crystal	symmetry	case	theory	remark	result
tetragonal Ti<sub>2</sub>TaSn (110)	P4/mmm	9.6 Å film	DFT (LDA)	-	work function 4.7 eV
Fe<sub>7</sub>Ni<sub>2</sub>	-	(0001)-oriented film, about 7 Å thick ({111} on the underlying cubic axes), with Mn for the outermost Fe	optPBE-vdW	-	density of states within about 0.2 eV of the Fermi level 1.273 states/eV per atom; spin polarisation near the Fermi level -63.92 %; largest spin moment on one atom 3.907 μB
monoclinic NbMo<sub>2</sub>Se<sub>6</sub>	Cm	-	r²SCAN+D3(BJ)	-	density of states within about 0.4 eV of the Fermi level 0.378 states/eV per atom
monoclinic K<sub>2</sub>HOBr	P2<sub>1</sub>/m	-	DFT-r2SCAN	-	shortest distance between two atoms 0.968 Å
La2Ir4Sn3Ge	P-4m2	neutral Ge-on-Sn antisite (4-fold site), 30-atom cell	DFT-PBEsol	-	density of states within about 0.4 eV of the Fermi level 0.572 states/eV per atom
Co2Ag3Cu	P3m1	-	PBEsol+DMFT	-	largest lasting moment of a d shell in the paramagnet 1.531 μB; largest instantaneous moment of a d shell 1.834 μB; mass enhancement of the quasiparticles 5.079
hexagonal Sc<sub>4</sub>As<sub>3</sub>Te	P6<sub>3</sub>/mmc	-	DFT-r2SCAN	-	density of states within about 0.4 eV of the Fermi level 0.311 states/eV per atom
vacancy-ordered double perovskite Cs<sub>2</sub>SnBr<sub>6</sub> (111)	-	6.2 Å film	r²SCAN+D3(BJ)	doubtful: it includes the strain energy of another functional's geometry	surface energy 0.1 J/m2
tetragonal YNi<sub>4</sub>Sn<sub>6</sub> (001)	I-42m	13.9 Å film	DFT (LDA)	doubtful: it includes the strain energy of another functional's geometry	surface energy 1.0 J/m2
chalcopyrite CdGeAs<sub>2</sub>	I-42d	Ni<sub>Cd</sub> center, 1 in 8	DFT-r2SCAN	-	lattice constant a 5.928 Å; lattice constant c 11.24 Å; mean distance from the doped site to its 4 nearest neighbours 2.369 Å; change in volume per atom -2.370 %
monoclinic BaH<sub>4</sub>O<sub>2</sub>Br<sub>2</sub>	C2/c	N<sub>O</sub> center, 1 in 16	DFT-r2SCAN	-	substitution energy 4.3 eV
tetragonal ordered Ge<sub>0.375</sub>Si<sub>0.625</sub>	I-42m	-	DFT-r2SCAN	-	volume 21 Å³/atom